Calculated properties

crystal & symmetry & case & method & remark & result \\
\hline
B$_{2}$H$_{6}$-adsorbed hydroxylated wurtzite ZnO(0001) slab with 5.6 bridging OH/nm² & - & coverage 0.92 per nm², reacted: 1 of its B on 1 O, 1 of its H on 1 Zn, rearranged, and in the adsorbate 1 B-H bond opened, and in the surface 4 Zn-O bonds opened & r2SCAN+rVV10 & not checked against measurements; the slab has an unscreened polarization field; other products may be lower & reactive adsorption energy from the gas (negative if exothermic) -1.63 eV \\
C & Fd-3m & Cd on C's site, charge +1, spin 3/2, about Td symmetry & HSE06 hybrid DFT & such values missed their lab check; not corrected for spin contamination; values under 150 MHz may be the supercell's & axial ZFS D$_{SS}$ from the spin-spin interaction alone 0.00 MHz; magnitude of the transverse zero-field splitting from dipolar spin-spin coupling alone 0.00 MHz \\
otherwise H-covered GaN(0001), strained by −3.0% in its plane & - & reaction NH3(g) + CH3* → NH2* + CH4(g) (exchange with a surface group; the molecule's H atom bonds to the surface group's C atom, and the rest of the molecule stays on the surface) at a surface Ga atom, H on three top atoms in four, a neighbouring Ga bears H, 0.99 nm² cell & ωB97M-V//r2SCAN+rVV10 & not checked against measurements & E$_{a}$ from the adsorbed state 1.69 eV; apparent barrier referenced to separated reactants -0.31 eV; reverse barrier from the adsorbed products 0.34 eV \\
α-cristobalite SiO2(101) with 4.9 single silanols per nm² & - & reaction O-Ta(NMe2)4* + H2S → O-Ta(NMe2)3(SH)* + HNMe2 (co-reactant's ligand exchange; following O-H* + Ta(NMe2)5 → O-Ta(NMe2)4* + HNMe2; the grafted Ta is bonded to one O of the surface), 1.63 nm² cell & rev-vdW-DF2//r2SCAN+rVV10 & not checked against measurements & binding energy of the reactant to the surface (negative if bound) -0.40 eV; reaction energy with reactants and products at infinite separation -0.43 eV; reaction energy at the best site found, after byproduct desorption and relative to the separated reactants -0.47 eV; ΔE (separated reactants → adsorbed products, before desorption) -1.14 eV; desorption energy of the gaseous byproduct 0.71 eV \\
zinc blende AlN co-doped with 12.5% Be and 12.5% Ti on the cation sites & - & zero pressure, one Al$_{36}$Be$_{6}$Ti$_{6}$N$_{48}$ SQS & DFT (PBEsol) & not checked against measurements & energy relative to the wurtzite-type (B4) structure 28.9 meV per formula unit \\
amorphous In-Ga-Zn oxide (In:Ga:Zn = 1:3:6) & - & Zn atom (neighbours O at 1.99, 2.00 and 2.03 Å; H at 1.61 Å; nearest metal Zn at 2.89 Å; 1.61 Å from the defect) at an O vacancy holding one H (charge -1; as H on metal; the missing O was bonded to 2 Ga and 2 Zn; nearest metals Zn at 1.8 Å, Zn at 2.2 Å, Ga at 2.7 Å, Ga at 3.1 Å and Ga at 3.4 Å) & r2SCAN ΔSCF & not checked against measurements; a learned potential made the glass; it may ionize in a larger cell; metals trap two of the electrons, and in HSE06 such forms are almost never as stable as charge +1; without the cell's charged background, about 0.2 eV higher per unit of positive charge & E$_{B}$(Zn 2p) − ⟨E$_{B}$(Zn 2p, defect-free film)⟩ 0.32 eV \\
V_O + 2 H near the a-HfO$_{2}$/a-SiO$_{2}$ interface & - & a-HfO$_{2}$ side of interface 1, d = 2.7 Å & HSE06 hybrid DFT & one site in one model; includes a wider rearrangement of the stack; a lower structure may be missing; not checked against measurements & energy change on passivation, atoms exchanged with H$_{2}$ molecules, Fermi level at midgap of amorphous HfO$_{2}$ (negative if exothermic) -0.27 eV \\
bare (100) surface of TiN & - & ordered monolayer of the phosphonic acid C12H24F3O3P (R-PO(OH)2 → RPO3H* + ½ H2, R = 12,12,12-trifluorododecyl), 3.74 molecules/nm², 1 per cell & rev-vdW-DF2 & this kind of calculation missed its lab check & d$_{SAM}$ (top uncoated-surface atom to top adsorbate atom, excl. H) 14.3 Å \\
the aqueous oxidation of the Si-Si bond of SiF3-Si(GeH3)3 (a cluster model of SiGe) by H2O2 & - & 3 further explicit waters, etchant at 1 mol/L, multistep oxidation & r2SCAN-D4/SMD//B3LYP-D4 & this method missed its lab check & free energy of activation ΔG$_{act}$ (25 °C, max. rise from reactants or any prior minimum) 33.2 kJ/mol; log10 of the Eyring rate constant per bond (s⁻¹) at 25 °C and 1 M etchant 7.0 \\
monoclinic HfO$_{2}$ & - & substitutional nitrogen on the oxygen site paired with substitutional yttrium on the hafnium site, charge +3, spin 1/2, on the O site with 3 Hf at a mean 2.08 Å, about C1 symmetry, nucleus: N with 2 O at 1.34 to 1.36 Å, 2 Hf at 2.47 to 2.58 Å and 1 Y at 2.95 Å, part of the defect and with the most spin & r2SCAN on HSE06 geometries & in a test radical the isotropic part was over 25% off the all-electron value & isotropic hyperfine parameter A$_{iso}$ of ¹⁴N 59.3 MHz; dipolar hyperfine coupling T of ¹⁴N (A∥ = A$_{iso}$ + 2T) 41.2 MHz \\
*CH$_{3}$C(CH$_{2}$)O → *CH$_{3}$C(CH)O + *H over W(110) & - & - & harmonic transition-state theory on rev-vdW-DF2 & this method missed its lab check on barriers & log10 of the rate constant of the forward reaction in s⁻¹ at 200 °C 9.8; log10 of the rate constant of the forward reaction in s⁻¹ at 300 °C 10.4; log10 of the rate constant of the forward reaction in s⁻¹ at 400 °C 10.9; common logarithm of the rate constant of the back reaction in s⁻¹ per site, at 300 °C and unit coverages 4.3 \\
Au & Fm-3m & Mg on Au's site next to a vacancy of Au, in the lowest form on its migration path & DFT (PBEsol) & a rival form or path lies close; this method missed its lab check & trace of the relaxation volume tensor -7.4 Å3 \\
Na:Hf$_{0.5}$Zr$_{0.5}$O$_{2}$ in the antipolar Pbca phase, 6.25 cation% Na, with compensating V_O on 4.69% of O sites & - & zero pressure, one Hf$_{15}$Zr$_{15}$Na$_{2}$O$_{61}$ SQS & r2SCAN+rVV10 & not checked against measurements & min(a$_{pc}$, b$_{pc}$, c$_{pc}$) 5.010 Å; intermediate-length cell edge in the pseudocubic setting 5.114 Å; max(a$_{pc}$, b$_{pc}$, c$_{pc}$) 5.230 Å \\
oxidative addition reaction PtCl₂(CO)₂ + GeH₄ → PtH(GeH₃)Cl₂(CO)₂ in the gas phase & - & - & transition-state theory with Eckart tunneling on PW6B95-D3(BJ)//ωB97X-D3(BJ) & the same calculation in ωB97M-V missed its lab check on rates; may be far slower at low pressure & log10 rate constant (cm3 molecule-1 s-1, 100 °C, high-P limit) -25.3; log10 rate constant (cm3 molecule-1 s-1, 200 °C, high-P limit) -22.6; log10 rate constant (cm3 molecule-1 s-1, 300 °C, high-P limit) -20.9; log10 rate constant (cm3 molecule-1 s-1, 400 °C, high-P limit) -19.7 \\
hexagonal wurtzite Al$_{0.67}$Sc$_{0.33}$N(0001) slab between the Ti-terminated (111) surfaces of two TiN electrodes shorted together & - & 8 cation planes thick, ordered alloy with zigzag chains of the rarer cation, rock-salt TiN strained to fit the film, single domain, with 1/3 F added for each outermost cation at its top interface, polarized toward the top interface, planes counted from the interface that the polarization points away from & r2SCAN+rVV10 & not checked against measurements; the electrode is strained by up to 5.6% & Bader charge averaged over the cations in cation plane 7 2.23 e; Bader charge averaged over the cations in cation plane 8 1.99 e \\
gaseous Ru(OAc) & - & name: (acetato)ruthenium & G0W0@ωB97X-D3(BJ)//ωB97X-D3(BJ) & not checked against measurements & IE of occupied level 7, numbered from the top with degenerate levels merged 11.2 eV; IE of occupied level 8, numbered from the top with degenerate levels merged 11.3 eV; IE of occupied level 9, numbered from the top with degenerate levels merged 13.3 eV; IE of occupied level 10, numbered from the top with degenerate levels merged 13.9 eV; IE of occupied level 11, numbered from the top with degenerate levels merged 15.3 eV; IE of occupied level 12, numbered from the top with degenerate levels merged 15.4 eV \\